r2SCAN+rVV10 gives Cu3VS3 (space group C2/m) a total magnetic moment per atom of 0.29 μB per atom.